DFT results

When a parallel bilayer van der Waals heterostructure of CdCl₂ on ZrSe₂ undergoing interlayer sliding from AbC AbC to AbC BcA (site order bottom to top, uppercase = anion, coherently strained layers) is calculated with rev-vdW-DF2 (remark: not checked against measurements), the a-axis lattice constant is 3.790 Å, the shift in the vacuum electrostatic potential step, Δ(V_above − V_below) is -41.0 mV and the switchable 2D polarisation (half the magnitude of the change in vertical dipole per unit area) is 0.181 pC/m. We ran rev-vdW-DF2 on a bilayer of HfSSe (Se-Hf-S from the bottom) on GaSe sliding from AbbA BaC to AbbA CbA stacking (site order bottom to top, uppercase = anion, coherently strained layers) (remark: not checked against measurements) and found that its a-axis lattice constant is 3.728 Å, its shift in the vacuum electrostatic potential step, Δ(V_above − V_below) is -47.0 mV and its switchable 2D polarisation (half the magnitude of the change in vertical dipole per unit area) is 0.208 pC/m. We ran optB86b-vdW on a bilayer of GaSe-type GaInS2 (S-Ga-In-S from the bottom) on HfSe2 sliding from AbC AbbA to AbC BccB stacking (site order bottom to top, uppercase = anion, coherently strained layers) (remark: not checked against measurements) and found that its a-axis lattice constant is 3.726 Å, its shift in the vacuum electrostatic potential step, Δ(V_above − V_below) is -28.6 mV and its switchable 2D polarisation (half the magnitude of the change in vertical dipole per unit area) is 0.127 pC/m. We ran rev-vdW-DF2 on a bilayer of GaSe-type In2SSe (S-In-In-Se from the bottom) on GaSe-type In2SSe (Se-In-In-S from the bottom) sliding from AbbA BaaB to AbbA CbbC stacking (registry given bottom first, anions in caps) (remark: not checked against measurements) and found that its in-plane lattice parameter a constrained to the monolayer value is 3.957 Å. We ran rev-vdW-DF2 on a bilayer of MoSSe (Se-Mo-S from the bottom) on MoSSe (S-Mo-Se from the bottom) sliding from AbA BcB to AbA CaC stacking (4 GPa pressure applied perpendicular to the layers, first letter is the lowest site, anion sites in capitals) (remark: not checked against measurements) and found that its in-plane lattice parameter a constrained to the monolayer value is 3.228 Å, its shift in the vacuum electrostatic potential step, Δ(V_above − V_below) is 159.2 mV, its switchable 2D polarisation (half the magnitude of the change in vertical dipole per unit area) is 0.705 pC/m, its 2D elastic stiffness c11 (single layer) is 126.2 N/m and its 2D elastic stiffness c12 (single layer) is 28.2 N/m. We ran rev-vdW-DF2 on a bilayer of PtSSe (S-Pt-Se from the bottom) sliding from AbC AbC to AbC BcA stacking (registry given bottom first, anions in caps) (remark: not checked against measurements) and found that its in-plane lattice parameter a constrained to the monolayer value is 3.628 Å, its shift in the vacuum electrostatic potential step, Δ(V_above − V_below) is 106.3 mV and its switchable 2D polarisation (half the magnitude of the change in vertical dipole per unit area) is 0.470 pC/m. We ran optB86b-vdW on a bilayer of α-In₂Se₃-type In₂S₃, top layer fourfold side down and bottom layer fourfold side up, sliding from AcBbA BcCaB to AcBbA CaAbC stacking (8 GPa pressure applied perpendicular to the layers, first letter is the lowest site, anion sites in capitals) (remark: not checked against measurements; a layer's own planes slip at some shifts, so it may keep its form only by symmetry) and found that its in-plane lattice parameter a constrained to the monolayer value is 3.882 Å, its shift in the vacuum electrostatic potential step, Δ(V_above − V_below) is -86.4 mV and its switchable 2D polarisation (half the magnitude of the change in vertical dipole per unit area) is 0.383 pC/m. When a bilayer of GaSe-type GaInS2 (S-In-Ga-S from the bottom) on GaSe sliding from AbbA BccB to AbbA CaaC stacking (site order bottom to top, uppercase = anion, coherently strained layers) is calculated with rev-vdW-DF2 (remark: not checked against measurements), the a-axis lattice constant is 3.759 Å, the shift in the vacuum electrostatic potential step, Δ(V_above − V_below) is 23.4 mV and the switchable 2D polarisation (half the magnitude of the change in vertical dipole per unit area) is 0.104 pC/m. We ran LDA on a SnSSe/ZrS₂ van der Waals bilayer sliding from AbC AbC to AbC BcA stacking, upper SnSSe layer with S facing ZrS₂, Se facing vacuum and Sn in between (site order bottom to top, uppercase = anion, coherently strained layers) (remark: not checked against measurements) and found that its a-axis lattice constant is 3.650 Å, its shift in the vacuum electrostatic potential step, Δ(V_above − V_below) is -13.8 mV, its switchable 2D polarisation (half the magnitude of the change in vertical dipole per unit area) is 0.061 pC/m, its sliding barrier relative to AbC AbC stacking is 32.20 meV per unit cell, its Eb per area for sliding from AbC AbC stacking order is 2.791 meV/Å^2 and its energy barrier for sliding out of AbC BcA stacking is 3.82 meV per unit cell. When a bilayer of GaSe-type GaInSe2 (Se-Ga-In-Se from the bottom) on ZrSe2 sliding from AbC AbbA to AbC BccB stacking (site order bottom to top, uppercase = anion, coherently strained layers) is calculated with LDA (remark: not checked against measurements), the a-axis lattice constant is 3.766 Å, the shift in the vacuum electrostatic potential step, Δ(V_above − V_below) is -41.1 mV, the switchable 2D polarisation (half the magnitude of the change in vertical dipole per unit area) is 0.182 pC/m, the ΔE_slide out of AbC AbbA stacking is 36.85 meV per unit cell, the areal sliding barrier from AbC AbbA stacking is 3.000 meV/Å^2 and the interlayer sliding barrier for sliding away from AbC BccB stacking is 4.36 meV per unit cell. When an antiparallel bilayer of CdI2-type ZnBr2 sliding from AbC AcB to AbC BaC stacking (sites lettered from the bottom, anions in capitals) is calculated with r²SCAN+rVV10, the in-plane lattice parameter a constrained to the monolayer value is 3.724 Å. When a parallel bilayer of GaSe-type AlSe on GaSe sliding from AbbA BccB to AbbA CaaC stacking (site order bottom to top, uppercase = anion, coherently strained layers) is calculated with rev-vdW-DF2 (remark: not checked against measurements), the a-axis lattice constant is 3.769 Å, the shift in the vacuum electrostatic potential step, Δ(V_above − V_below) is 26.5 mV and the switchable 2D polarisation (half the magnitude of the change in vertical dipole per unit area) is 0.117 pC/m. When an antiparallel CdI₂-type ZnI₂ bilayer along the AbC AcB → AbC BaC sliding path (registry given bottom first, anions in caps) is calculated with optB86b-vdW (remark: not checked against measurements), the in-plane lattice parameter a constrained to the monolayer value is 4.030 Å, the shift in the vacuum electrostatic potential step, Δ(V_above − V_below) is -16.1 mV, the switchable 2D polarisation (half the magnitude of the change in vertical dipole per unit area) is 0.071 pC/m, the 2D elastic stiffness c11 (single layer) is 35.9 N/m and the 2D elastic stiffness c12 (single layer) is 14.3 N/m. When a HfSSe/HfSe₂ van der Waals bilayer sliding from AbC AbC to AbC BcA stacking, upper HfSSe layer with Se facing HfSe₂, S facing vacuum and Hf in between (site order bottom to top, uppercase = anion, coherently strained layers) is calculated with LDA (remark: not checked against measurements), the a-axis lattice constant is 3.645 Å. We ran LDA on a WS₂ multilayer of 6 layers stacked AbA CaC AbA BcB AbA BcB (registry given bottom first, anions in caps) (remark: not checked against measurements) and found that its in-plane lattice parameter a constrained to the monolayer value is 3.131 Å, its potential step ΔV (upper minus lower vacuum) is -78.4 mV and its vertical electric polarisation P_2D (upwards taken as positive) is -0.694 pC/m. When a bilayer of BiTeCl (Te-Bi-Cl from the bottom) sliding from AbC AcB to AbC BaC stacking (registry given bottom first, anions in caps) is calculated with LDA (remark: not checked against measurements), the in-plane lattice parameter a constrained to the monolayer value is 4.183 Å, the shift in the vacuum electrostatic potential step, Δ(V_above − V_below) is 55.0 mV, the switchable 2D polarisation (half the magnitude of the change in vertical dipole per unit area) is 0.243 pC/m, the sliding energy barrier from AbC BaC stacking is 29.91 meV per unit cell, the ΔEb/A for sliding out of AbC BaC stacking is 1.974 meV/Å^2 and the sliding energy barrier from AbC AcB stacking is 16.32 meV per unit cell.